| Formula | Space group | System | Theory | Remark | Result |
|---|---|---|---|---|---|
| Ta4AsP7 | P1 | - | MACE-MPA-0 (machine-learned potential) | - | speed of sound (shear waves, polycrystal) 2.949 km s⁻¹; θD^el 386.7 K |
| rhombohedral GaSb₃STe₅ | R3m, rhombohedral | - | HSE06 | doubtful: it includes the strain energy of another functional's geometry | heat of formation -0.13 eV atom⁻¹ |
| orthorhombic ordered Al₀.₇₅Ga₀.₂₅P₀.₅As₀.₅ | Amm2, orthorhombic | [100] axis strained uniaxially by +1.6% | PBEsol | - | cell volume per atom 21.7 A^3/atom |
| TiMnCoSn | F-43m | +1.5% biaxial strain in the (001) plane | r2SCAN-L | - | theoretical Eg 0.00 eV |
| MgBeSi2As4 | I-4 | - | r2SCAN+rVV10+SOC | - | theoretical direct band gap 1.326 eV |
| Zr2Al | I4/mcm | +1.5% uniaxial strain along [100] | MACE-MPA-0 (machine-learned potential) | - | total energy per atom referenced to zero strain 0.006 meV atom⁻¹; stress along the uniaxial loading direction (positive for tension) -0.001 GPa |
| tetragonal ordered ZnGe₀.₅Si₀.₅Sb₂ | I-4, tetragonal | - | PBEsol | - | GH 30.52 GPa; VRH-averaged elastic modulus E 77.17 GPa; C11 82.71 GPa; C12 40.46 GPa; C13 40.61 GPa; C33 82.00 GPa |
| Y2PtCu | Fm-3m | - | LDA | - | density of states within about 0.2 eV of the Fermi energy 0.624 states/eV per atom; average band velocity magnitude at EF 5.359 10⁵ m/s |